Calculated properties

With binary-encounter-Bethe (BEB) theory on G0W0 levels//ωB97X-D3(BJ), we obtain for gaseous Sn(CF3) (name: (trifluoromethyl)tin) (remark: not checked against measurements) an electron energy at the peak of the ionization cross section of 85 eV.

Calculations on gaseous PMe2(OtBu) (name: (tert-butoxy)dimethylphosphine) with binary-encounter-Bethe (BEB) theory on G0W0 levels//ωB97X-D3(BJ) (remark: not checked against measurements) yield an electron energy at the peak of the ionization cross section of 72 eV.

Calculations on gaseous InMe(dmae) (name: (2-dimethylaminoethoxo)(methyl)indium) with binary-encounter-Bethe (BEB) theory on G0W0 levels//ωB97X-D3(BJ) (remark: not checked against measurements) yield an electron energy at the peak of the ionization cross section of 76 eV.

Calculations on gaseous BF(NH2) (name: amidofluoroboron) with binary-encounter-Bethe (BEB) theory on G0W0 levels//ωB97X-D3(BJ) (remark: not checked against measurements) yield an electron energy at the peak of the ionization cross section of 88 eV.

Calculations on gaseous BCl3(NCMe) (name: (acetonitrile)trichloroboron) with binary-encounter-Bethe (BEB) theory on G0W0 levels//ωB97X-D3(BJ) (remark: not checked against measurements) yield an electron energy at the peak of the ionization cross section of 70 eV.

With binary-encounter-Bethe (BEB) theory on G0W0 levels//ωB97X-D3(BJ), we obtain for gaseous Ga(NMe2) (name: (dimethylamido)gallium) (remark: not checked against measurements) an electron energy at the peak of the ionization cross section of 72 eV.

Calculations on gaseous AsMe2 (name: dimethylarsenic) with binary-encounter-Bethe (BEB) theory on G0W0 levels//ωB97X-D3(BJ) (remark: not checked against measurements) yield an electron energy at the peak of the ionization cross section of 63 eV.

With binary-encounter-Bethe (BEB) theory on G0W0 levels//ωB97X-D3(BJ), we obtain for gaseous Sn(hmds) (name: (bis(trimethylsilyl)amido)tin) (remark: not checked against measurements) an electron energy at the peak of the ionization cross section of 64 eV.

With binary-encounter-Bethe (BEB) theory on G0W0 levels//ωB97X-D3(BJ), we obtain for gaseous BH2(NiPr2) (name: (diisopropylamino)borane) (remark: not checked against measurements) an electron energy at the peak of the ionization cross section of 73 eV.

Calculations on gaseous SnFCl3 (name: trichlorofluorotin) with binary-encounter-Bethe (BEB) theory on G0W0 levels//ωB97X-D3(BJ) (remark: not checked against measurements) yield an electron energy at the peak of the ionization cross section of 75 eV.

Calculations on gaseous SiF4 (name: silicon tetrafluoride) with binary-encounter-Bethe (BEB) theory on G0W0 levels//ωB97X-D3(BJ) (remark: not checked against measurements) yield an electron energy at the peak of the ionization cross section of 119 eV.

With binary-encounter-Bethe (BEB) theory on G0W0 levels//ωB97X-D3(BJ), we obtain for gaseous CH2FCN (name: fluoroacetonitrile) (remark: not checked against measurements) an electron energy at the peak of the ionization cross section of 94 eV.

With binary-encounter-Bethe (BEB) theory on G0W0 levels//ωB97X-D3(BJ), we obtain for gaseous GaH(NH2) (name: amidohydridogallium) (remark: not checked against measurements) an electron energy at the peak of the ionization cross section of 72 eV.

With binary-encounter-Bethe (BEB) theory on G0W0 levels//ωB97X-D3(BJ), we obtain for gaseous GeCl2 (name: germanium dichloride) (remark: not checked against measurements) an electron energy at the peak of the ionization cross section of 63 eV.

With binary-encounter-Bethe (BEB) theory on G0W0 levels//ωB97X-D3(BJ), we obtain for gaseous SiCl3I (name: trichloroiodosilane) (remark: not checked against measurements) an electron energy at the peak of the ionization cross section of 64 eV.

Calculations on gaseous SbMe3 (name: trimethylantimony) with binary-encounter-Bethe (BEB) theory on G0W0 levels//ωB97X-D3(BJ) (remark: not checked against measurements) yield an electron energy at the peak of the ionization cross section of 64 eV.

Calculations on gaseous borazine with binary-encounter-Bethe (BEB) theory on G0W0 levels//ωB97X-D3(BJ) (remark: not checked against measurements) yield an electron energy at the peak of the ionization cross section of 76 eV.

Calculations on gaseous SeCl(NHtBu) (name: (tert-butylamido)chloroselenium) with binary-encounter-Bethe (BEB) theory on Hartree-Fock orbitals with an ωB97M-V threshold (remark: not checked against measurements) yield an electron energy at the peak of the ionization cross section of 72 eV.

With binary-encounter-Bethe (BEB) theory on G0W0 levels//ωB97X-D3(BJ), we obtain for gaseous InMe2(CF3) (name: dimethyl(trifluoromethyl)indium) (remark: not checked against measurements) an electron energy at the peak of the ionization cross section of 91 eV.

With binary-encounter-Bethe (BEB) theory on G0W0 levels//ωB97X-D3(BJ), we obtain for gaseous COCl2 (name: carbonyl chloride) (remark: not checked against measurements) an electron energy at the peak of the ionization cross section of 79 eV.

Calculations on gaseous Zn(dmp)2 (name: bis(3-dimethylaminopropyl)zinc) with binary-encounter-Bethe (BEB) theory on Hartree-Fock orbitals with an ωB97M-V threshold (remark: not checked against measurements) yield an electron energy at the peak of the ionization cross section of 78 eV.

With binary-encounter-Bethe (BEB) theory on G0W0 levels//ωB97X-D3(BJ), we obtain for gaseous ZnCl(OSiH3) (name: chloro(siloxo)zinc) (remark: not checked against measurements) an electron energy at the peak of the ionization cross section of 80 eV.

With binary-encounter-Bethe (BEB) theory on G0W0 levels//ωB97X-D3(BJ), we obtain for gaseous IF7 (name: iodine heptafluoride) (remark: not checked against measurements) an electron energy at the peak of the ionization cross section of 118 eV.

With binary-encounter-Bethe (BEB) theory on G0W0 levels//ωB97X-D3(BJ), we obtain for gaseous BCl(OH) (name: chloro(hydroxo)boron) (remark: not checked against measurements) an electron energy at the peak of the ionization cross section of 76 eV.